Co₂NiPd (P4/nmm) | MS1 | N(E) within ~0.2 eV of EF 0.637 states/eV per atom | spin polarization near EF -47.34 % | maximum local spin moment 1.997 Bohr magnetons
orthorhombic copper germanide, +2% uniaxial strain along [100], other dimensions held | DFT-PBEsol | N(E) within ~0.2 eV of EF 0.273 states/eV per atom | energy difference ΔE with respect to the unstrained lattice 2.950 meV per atom | uniaxial tensile stress (negative in compression) 4.119 GPa
cerium nitride (Fm-3m), -0.5% biaxial strain in the (111) plane | DFT-PBEsol | N(E) within ~0.2 eV of EF 1.195 states/eV per atom | average vF 2.407 10⁵ m/s | energy difference ΔE with respect to the unstrained lattice 0.707 meV per atom | mean in-plane stress (negative in compression) -1.306 GPa
TaRuNi₄ (F-43m) | PBEsol+SOC | N(E) within ~0.2 eV of EF 1.122 states/eV per atom | maximum local spin moment 0.313 Bohr magnetons | largest magnitude of the atomic orbital moment μL 0.012 Bohr magnetons